First-principles data

Compound & Symmetry & Case & Functional & Remark & Result \\
\hline
BiCa$_{3}$PO$_{8}$ & R3m & - & DFT-PBE & doubtful & hole effective mass (harmonic mean over directions) 4.211 m_0 \\
GaInO$_{3}$ & R3c & ε$_{biax}$ = +1.5% in the (0001) plane & DFT-PBEsol & - & hole effective mass (harmonic mean over directions) 1.625 m_0; strain energy 5.615 meV atom⁻¹; mean in-plane stress σ$_{∥}$ (positive = tensile) 5.613 GPa \\
Sr2AlNbO6 & P4/mmm & - & r2SCAN+rVV10 & doubtful & hole effective mass (harmonic mean over directions) 1.270 m_0 \\
ordered PbZr$_{0.5}$Ti$_{0.5}$O$_{3}$ & I4/m & - & DFT-r2SCAN & - & hole effective mass (harmonic mean over directions) 0.677 m_0 \\
CaH$_{12}$O$_{6}$Cl$_{2}$ & P321 & - & DFT (LDA) & - & hole effective mass (harmonic mean over directions) 1.722 m_0 \\
K$_{2}$HF & P4/mmm & ε$_{biax}$ = +2% in the (110) plane & WC & - & hole effective mass (harmonic mean over directions) 1.220 m_0 \\
PbSi5N8 & Pm & - & GFN1-xTB (tight binding) & doubtful & hole effective mass (harmonic mean over directions) 2.046 m_0 \\
ScAgS2 & R3m & - & DFT-PBE & - & hole effective mass (harmonic mean over directions) 0.445 m_0 \\
tungsten(VI) sulfide & P2$_{1}$/c & - & DFT-PBEsol & - & hole effective mass (harmonic mean over directions) 1.578 m_0 \\
ordered Hf$_{0.25}$Zr$_{0.25}$Ti$_{0.5}$O$_{2}$ & C222 & ε$_{biax}$ = +1% in the (100) plane & DFT-r2SCAN & doubtful & hole effective mass (harmonic mean over directions) 2.853 m_0 \\
Pt$_{3}$PdTi$_{4}$Ge$_{4}$ & P$\bar{4}$3m & - & WC & - & hole effective mass (harmonic mean over directions) 0.715 m_0 \\
ordered Cd$_{0.25}$Hg$_{0.25}$Zn$_{0.5}$S & Cm & ε$_{biax}$ = -2.4% in the (010) plane & DFT-PBE & - & hole effective mass (harmonic mean over directions) 0.323 m_0; strain energy 8.302 meV atom⁻¹; mean in-plane stress σ$_{∥}$ (positive = tensile) -2.239 GPa \\
titanium orthosilicate & P2$_{1}$ & - & optB86b-vdW & doubtful & hole effective mass (harmonic mean over directions) 1.716 m_0 \\
Pb2SnTiO6 & Pmm2 & - & LAK & doubtful & hole effective mass (harmonic mean over directions) 0.718 m_0 \\
NbTaYLaO$_{8}$ & P2 & - & DFT-r2SCAN & - & hole effective mass (harmonic mean over directions) 1.889 m_0 \\
HgTiO3 & R-3c & +2% uniaxial strain along [1-100] & DFT-PBE & doubtful & hole effective mass (harmonic mean over directions) 4.086 m_0 \\
InAl2P3 & P3m1 & - & PBE+D3 & - & hole effective mass (harmonic mean over directions) 0.307 m_0 \\
Pt$_{3}$Cs$_{2}$S$_{2}$Se$_{2}$ & Fmm2 & - & DFT-PBE & - & hole effective mass (harmonic mean over directions) 1.426 m_0 \\
ordered Rb$_{0.5}$K$_{0.5}$NbO$_{3}$ & P4/mmm & uniaxial [001] strain of +1.6% & TPSS & doubtful & hole effective mass (harmonic mean over directions) 1.450 m_0 \\
silicon(IV) oxide & P6$_{2}$22 & ε$_{biax}$ = -0.8% in the (11$\bar{2}$0) plane & DFT-PBE & doubtful & hole effective mass (harmonic mean over directions) 2.442 m_0 \\
BiAsSe$_{2}$Te & - & 2D form, both in-plane lattice constants changed by +2% & TPSS & doubtful & hole effective mass (harmonic mean over directions) 0.700 m_0 \\
HgMgSeTe & R3m & - & LAK & - & hole effective mass (harmonic mean over directions) 0.168 m_0 \\
ordered Sn$_{0.125}$Si$_{0.875}$C & Cm & uniaxial [001] strain of -4.5% & DFT-PBE & - & hole effective mass (harmonic mean over directions) 1.047 m_0; strain energy 29.84 meV atom⁻¹; uniaxial stress (tension positive) -18.97 GPa \\
MgHf2O5 & Cmcm & at 2.5 GPa & DFT-PBEsol & doubtful & hole effective mass (harmonic mean over directions) 0.999 m_0 \\
ordered ZnS$_{0.5}$Se$_{0.25}$Te$_{0.25}$ & P3m1 & - & SCAN & - & hole effective mass (harmonic mean over directions) 0.298 m_0 \\
ordered Hf$_{0.5}$Zr$_{0.5}$Cl$_{4}$ & P2 & - & DFT-r2SCAN & doubtful & hole effective mass (harmonic mean over directions) 2.003 m_0 \\
Hf$_{2}$PbBaO$_{6}$ & I4mm & - & DFT-PBE & doubtful & hole effective mass (harmonic mean over directions) 1.395 m_0 \\
InSc$_{2}$YN$_{4}$ & Pmm2 & ε$_{biax}$ = -2% in the (001) plane & DFT-PBEsol & - & hole effective mass (harmonic mean over directions) 0.460 m_0; strain energy 13.32 meV atom⁻¹; mean in-plane stress σ$_{∥}$ (positive = tensile) -8.640 GPa \\
B4 magnesium monoxide & - & - & DFT-r2SCAN & - & hole effective mass (harmonic mean over directions) 1.081 m_0 \\
ordered Ta$_{1.5}$Nb$_{0.5}$O$_{5}$ & Cm & ε$_{biax}$ = +1.5% in the (100) plane & RPBE & doubtful & hole effective mass (harmonic mean over directions) 2.087 m_0 \\
hexagonal tripotassium antimonide & - & - & DFT-PBEsol & doubtful & hole effective mass (harmonic mean over directions) 1.332 m_0 \\
Cd3Zn4O7 & Imm2 & - & DFT-r2SCAN & - & hole effective mass (harmonic mean over directions) 0.289 m_0 \\